r2SCAN meta-GGA run on Ca5Al2Bi6 in Pbam, (100) surface finished: work function = 3.57 eV
r2SCAN meta-GGA run on rhombohedral Co₄Ga₃Sn in R3̄m, no. 166, (011̄8) surface finished: work function = 4.64 eV
r2SCAN meta-GGA run on rhombohedral Pt₃In₄ in R3̄m, no. 166, (0001) surface finished: work function = 3.90 eV
r2SCAN meta-GGA run on hexagonal TaCu₂ in P6/mmm, no. 191, (101̄1) surface finished: work function = 4.42 eV
r2SCAN meta-GGA run on Y12MgCo5 in Immm, (011) surface finished: work function = 3.21 eV
r2SCAN meta-GGA run on TiB in Pnma, (001) surface finished: work function = 3.52 eV
r2SCAN meta-GGA run on orthorhombic YPt₂Si in Pnma, no. 62, (101) surface finished: work function = 3.05 eV
r2SCAN meta-GGA run on monoclinic ThRuSi₂ in P2₁/m, no. 11, (013) surface finished: work function = 3.81 eV
r2SCAN meta-GGA run on antiperovskite Y3TlC in Pm-3m, (110) surface finished: work function = 2.27 eV
r2SCAN meta-GGA run on Mg2RhCu3 in R-3m, (01-12) surface finished: work function = 4.06 eV
r2SCAN meta-GGA run on rhombohedral Zr₂FeCo₃ in R3̄m, no. 166, (202̄5) surface finished: work function = 3.85 eV
r2SCAN meta-GGA run on rhombohedral Y₄Mg₃Tl in R3̄m, no. 166, (112̄0) surface finished: work function = 3.69 eV
r2SCAN meta-GGA run on orthorhombic Y₃Ag in Pnma, no. 62, (011) surface finished: work function = 3.21 eV
r2SCAN meta-GGA run on monoclinic Pr₂Sm₃Sn₄ in P2₁/c, no. 14, (302̄) surface finished: work function = 3.26 eV
r2SCAN meta-GGA run on InTi4N3 in P63/mmc, (10-10) surface finished: work function = 3.37 eV
r2SCAN meta-GGA run on cubic VPt₃ in Pm3̄m, no. 221, (211) surface finished: work function = 4.92 eV
r2SCAN meta-GGA run on A15 V3Ge in Pm-3n, (100) surface finished: work function = 3.83 eV
DFT (PBEsol) run on MnCoSi2 in P21, (001) surface, no spin finished: work function = 4.82 eV
r2SCAN meta-GGA run on orthorhombic MoP₂ (molybdenum diphosphide) in Cmc2₁, no. 36, (010) surface finished: work function = 4.89 eV
r2SCAN meta-GGA run on half-Heusler MgNiBi, (100) surface, no spin finished: work function = 4.06 eV
r2SCAN meta-GGA run on C54-titanium disilicide, (011) surface finished: work function = 4.95 eV; vs measured: TiSi2 (Fddd): work function 3.95 eV
r2SCAN meta-GGA run on hexagonal Ti₅As₃ in P6₃/mcm, no. 193, (0001) surface finished: work function = 3.17 eV
r2SCAN meta-GGA run on monoclinic Y₂Ir₂Ge in C2/c, no. 15, (111̄) surface finished: work function = 3.33 eV
r2SCAN meta-GGA run on ZrZn2Sn in P4/mmm, (110) surface finished: work function = 3.98 eV
r2SCAN meta-GGA run on Ni2RhP in Cmcm, (113) surface, no spin finished: work function = 4.90 eV
r2SCAN meta-GGA run on Mo3B2 in P4/mbm, (201) surface finished: work function = 4.69 eV
r2SCAN meta-GGA run on cubic MgRhSb in F4̄3m, no. 216, (100) surface finished: work function = 3.99 eV
r2SCAN meta-GGA run on monoclinic Th₃Bi₂N₂ in C2/m, no. 12, (401̄) surface finished: work function = 3.33 eV
r2SCAN meta-GGA run on Fe6Ga in C2/m, (001) surface finished: work function = 4.42 eV
r2SCAN meta-GGA run on tetragonal Ni₅GaAs in P4/mmm, no. 123, (100) surface, no spin finished: work function = 4.48 eV
r2SCAN meta-GGA run on Mn2Pd5Zn in Pbam, (010) surface finished: work function = 4.40 eV
r2SCAN+rVV10 run on FeIr5 in Cmmm, (131) surface finished: work function = 5.44 eV